First-principles data

[r²SCAN+rVV10] bare W(110) slab, reaction Mo(NMe2)4 → C8H23MoN4* + H* (by C-H scission; Mo(NMe2)4 = tetrakis(dimethylamido)molybdenum) at a full inhibitor layer of acetylacetone (enol) (bound by Hacac → C5H7O2* + ½ H2; 2.7 per nm²), less one molecule per cell,, 1.48 nm² supercell (remark: not checked against measurements; an unconfirmed saddle): transition-state energy relative to the separated reactants = -0.49 eV, activation barrier relative to the adsorbed state = 0.65 eV, ΔETS, inhibited minus uninhibited surface, each at its best site = 3.90 eV
[rev-vdW-DF2//r²SCAN+rVV10] bare Cu(111) slab, reaction Ru(EtCp)2 → Ru(EtCp)* + EtCp* (Ru(EtCp)2 = bis(ethylcyclopentadienyl)ruthenium) at a full inhibitor layer of CF3COOH (bound by CF3COOH → C2O2F3* + ½ H2; 6.1 per nm²), less one molecule per cell,, 1.48 nm² supercell (remark: not checked against measurements; a surface atom is drawn up, over an unknown barrier; from a constrained structure, not a true saddle; the inhibitors move aside, over an unknown barrier): transition-state energy relative to the separated reactants = 3.44 eV, ΔETS, inhibited minus uninhibited surface, each at its best site = 3.34 eV
[optB88-vdW//r²SCAN+rVV10] bare Ru(0001) slab, reaction Ru(PhEt)(Et-chd) → Ru(PhEt)* + Et-chd* (Ru(PhEt)(Et-chd) = (1-ethyl-1,4-cyclohexadiene)(ethylbenzene)ruthenium) at a full inhibitor layer of pyridine (bound by pyridine → pyridine*; 2.5 per nm²), less one molecule per cell,, 1.57 nm² supercell (remark: not checked against measurements; the top may be a constrained point on the way into the layer): transition-state energy relative to the separated reactants = -0.91 eV, ΔETS, inhibited minus uninhibited surface, each at its best site = 0.91 eV
[ωB97M-V//r²SCAN+rVV10] amorphous Al2O3 with 7.2 OH per 100 Å² of surface, reaction GeH4 → GeH3* + H*, 1.11 nm² supercell (remark: r2SCAN+rVV10 missed its lab check on barriers; one patch of a glass that a learned potential made; the slab has a lower form): transition-state energy relative to the separated reactants = 1.06 eV
[optB88-vdW//r²SCAN+rVV10] amorphous SiO2 with 4.1 OH per 100 Å² of surface, reaction Ru(dmbd)(CO)3 → Ru(dmbd)(CO)2* + CO (Ru(dmbd)(CO)3 = tricarbonyl(2,3-dimethylbutadiene)ruthenium) at a full inhibitor layer of trimethoxy(propyl)silane (bound by Si(nPr)(OMe)3 + H* → SiC5H13O2* + CH4O; 2.8 per nm²), 1.45 nm² supercell (remark: not checked against measurements; from a constrained structure, not a true saddle; one patch of a glass that a learned potential made; the slab has a lower form): transition-state energy relative to the separated reactants = 4.12 eV, activation barrier relative to the adsorbed state = 4.90 eV
[ωB97M-V//r²SCAN+rVV10] amorphous HfO2 with 6.7 OH per 100 Å² of surface, reaction Ru(tmm)(CO)3 → Ru(tmm)(CO)2* + CO (Ru(tmm)(CO)3 = tricarbonyl(trimethylenemethane)ruthenium) at a full inhibitor layer of acetylacetone (enol) (bound by Hacac + OH* → C5H7O2* + H2O; 3.3 per nm²), 1.19 nm² supercell (remark: not checked against measurements; from a constrained structure, not a true saddle; one patch of a glass that a learned potential made): transition-state energy relative to the separated reactants = 3.62 eV, activation barrier relative to the adsorbed state = 4.23 eV, ΔETS, inhibited minus uninhibited surface, each at its best site = 2.91 eV
[rev-vdW-DF2 on r²SCAN+rVV10 geometries] hydrogen-free silicon oxycarbide glass with 9 atomic percent carbon (simulated as Si42C10O64), reaction Si-O + H2O → Si-OH + H-O of one molecule with one Si-O bond, single typical site: bond length 1.63 Å, Si under attack with 4 O neighbors, departing O with 2 Si neighbors and a bond angle of 134° (remark: barely checked against measurements; the glass is a bond-switching model; probably about 0.2 eV too low, to judge by coupled cluster on molecules; the attacked bond doesn't fully break): E(TS) − E(free molecule) − E(empty glass) = 1.29 eV, E_act with respect to the molecule's most favorable state next to the bond = 1.32 eV
[rev-vdW-DF2//r²SCAN+rVV10] bare Mo(110) slab, reaction Mo(cht)(CO)3 → Mo(cht)(CO)2* + CO* (Mo(cht)(CO)3 = tricarbonyl(cycloheptatriene)molybdenum), 1.12 nm² supercell (remark: r2SCAN+rVV10 missed its lab check on barriers; a higher saddle may lie on the way): transition-state energy relative to the separated reactants = -4.94 eV